At the HSE level, Br₆Cu₂Ti [R3̄] shows a calculated lowest direct bandgap of 1.668 eV.